When orthorhombic CeAc2N3 (No. 36) is calculated with DFT (r2SCAN), the nearest neighbours (Ce–N) is 2.34 Å and the nearest neighbours (Ac–N) is 2.54 Å.
When triclinic CsGd(CO3)2 (No. 2) is calculated with DFT (r2SCAN), the mean Bader basin volume (Cs) is 32.9 Å³, the mean Bader basin volume (Gd) is 14.3 Å³, the mean Bader basin volume (C) is 3.0 Å³ and the mean Bader basin volume (O) is 15.0 Å³.
When MnNpSe4 (P2/m) is calculated with hybrid DFT (HSE06) (remark: HSE06 closes the semilocal gap, though in our runs on magnetic salts it nearly always widened so narrow a gap, so its electrons may have settled in another state), the calculated gap of one spin is 2.28 eV.
We ran r2SCAN+rVV10 on Cs3Tb2YSe6 (C2/m) (remark: 4f levels left out) and found that its calculated band gap is 2.10 eV.
When cubic potassium hexafluoromolybdate(III) (No. 225) is calculated with r2SCAN+U, the volume is 18.4 Å³/atom.
When Rb2NaGaCl6 (P-3m1) is calculated with r2SCAN+rVV10, the volume is 27.1 Å³/atom.
We ran r2SCAN+U on BiFe2GaO6 (C2/c) and found that its largest spin moment within a sphere is 3.82 μB, its mean spin splitting in the top 1 eV of filled states is 0.046 eV, its mean spin splitting in the bottom 1 eV of empty states is 0.034 eV and its best other order less best altermagnet is 1.2 meV per magnetic atom.
In experiments on ZnSO4 (Pnma), the refractive index is 1.658 (298 K). We ran r2SCAN shifted to the HSE06 gap on orthorhombic zinc(II) sulfate (No. 63) and found that its refractive index at long wavelengths is 1.69, its electronic permittivity is 2.85, its refractive index at 589 nm is 1.70, its birefringence at long wavelengths is 0.019, its birefringence at 589 nm is 0.018 and its Abbe number is 76.
When orthorhombic PrMnSi2 (No. 63) is calculated with DFT (r2SCAN), the plasma frequency is 1.84 eV, the rms Fermi velocity is 2.82 ×10⁵ m/s, the resistivity times mean free path is 44.1 ×10⁻¹⁶ Ω m², the lowest plasma frequency is 1.56 eV, the highest plasma frequency is 2.09 eV and the resistivity times mean free path along best axis is 35.0 ×10⁻¹⁶ Ω m².
When monoclinic Ag5Al2F12 (No. 12) is calculated with DFT (r2SCAN), the calculated band gap is 0.66 eV.
We ran DFT (r2SCAN) on triclinic Sr6La4Zn3Ru2O20 (No. 1) and found that its electrons per atom (filled shells, Ru 4d) is 5.5, its band centre from the valence band top (filled shells, Ru 4d) is -4.65 eV, its electrons per atom (filled shells, O 2p) is 5.1 and its band centre from the valence band top (filled shells, O 2p) is -2.71 eV.
When tetragonal Ba2AgAl4Ge3 (No. 115) is calculated with DFT (r2SCAN), the wavelength (dip in reflectance) is 630 nm and the reflectance (dip in reflectance) is 51 %.
When tetragonal GaBF4 (No. 121) is calculated with DFT (r2SCAN), the quadrupole coupling size (B) is 0.016 MHz, the highest NQR line (B) is 0.008 MHz, the field gradient Vzz (F) is 14.0 ×10²¹ V/m² and the field gradient's asymmetry (F) is 0.17.
When monoclinic Mn2CrS6 (No. 12) is calculated with r2SCAN+rVV10, the elastic constant (C46) is 18.4 GPa.
When Mg7Ti (Fm-3m) is calculated with DFT (r2SCAN) (remark: metallic, and in good metals electrons carry most of the heat), the bulk over shear modulus is 1.99, the longitudinal sound speed is 5.98 km/s, the transverse sound speed is 3.28 km/s, the mean sound speed is 3.66 km/s, the Debye temperature is 390 K and the minimum lattice thermal conductivity is 0.89 W/(m K).
When tetragonal AgCu2GaTe4 (No. 121) is calculated with r2SCAN+rVV10, the interband ε2 (0.5 eV) is 28, the interband ε2 (0.75 eV) is 22, the interband ε2 (1 eV) is 9.7, the interband ε2 (1.25 eV) is 4.8, the interband ε2 (1.5 eV) is 2.7 and the interband ε2 (2 eV) is 0.78.
We ran DFT (r2SCAN) on V2NiRh9 (P4/mmm) and found that its mean Bader charge (V) is 1.30 e, its mean Bader charge (Ni) is 0.23 e and its mean Bader charge (Rh) is -0.31 e.
We ran r2SCAN+rVV10 on tetragonal SrAg2BiSb (No. 129) and found that its plasma frequency is 4.35 eV, its rms Fermi velocity is 9.18 ×10⁵ m/s, its resistivity times mean free path is 25.3 ×10⁻¹⁶ Ω m², its lowest plasma frequency is 1.26 eV, its highest plasma frequency is 5.25 eV and its resistivity times mean free path along best axis is 17.6 ×10⁻¹⁶ Ω m².
When monoclinic Rb3BAsP (No. 9) is calculated with r2SCAN+rVV10, the electron mass (at 7° from c) is 0.51 m_e, the electron mass (at 7° from the normal to the bc plane) is 0.58 m_e and the electron mass (along b) is 0.68 m_e.
When tetragonal Sr2AgSn (No. 123) is calculated with DFT (r2SCAN), the states at the Fermi level per eV per atom of its element (Sr 4d) is 0.35, the states at the Fermi level per eV per atom of its element (Ag 4d) is 0.023, the states at the Fermi level per eV per atom of its element (Sn 5s) is 0.030 and the states at the Fermi level per eV per atom of its element (Sn 5p) is 0.68.
We ran DFT (r2SCAN) on tetragonal Nb5Rh4Pt (No. 123) and found that its plasma frequency is 6.63 eV, its rms Fermi velocity is 5.82 ×10⁵ m/s, its resistivity times mean free path is 6.85 ×10⁻¹⁶ Ω m², its lowest plasma frequency is 6.00 eV, its highest plasma frequency is 6.92 eV and its resistivity times mean free path along best axis is 6.20 ×10⁻¹⁶ Ω m².
When hexagonal RbK4AuP2 (No. 194) is calculated with r2SCAN+rVV10, the mean Bader charge (Rb) is 0.73 e, the mean Bader charge (K) is 0.73 e, the mean Bader charge (Au) is -0.70 e and the mean Bader charge (P) is -1.47 e.
We ran DFT (r2SCAN) on tetragonal Sc2CoAl4Si2 (No. 139) and found that its electrons per atom (filled shells, Sc 3d) is 2.0, its band centre from the Fermi level (filled shells, Sc 3d) is -2.20 eV, its electrons per atom (filled shells, Co 3d) is 8.2, its band centre from the Fermi level (filled shells, Co 3d) is -2.08 eV, its electrons per atom (filled shells, Al 3p) is 2.2 and its band centre from the Fermi level (filled shells, Al 3p) is -4.29 eV.
We ran r2SCAN+U on trigonal BaNi(PO4)2 (No. 147) and found that its energy above hull is 119 meV/atom and its density is 4.35 g/cm³.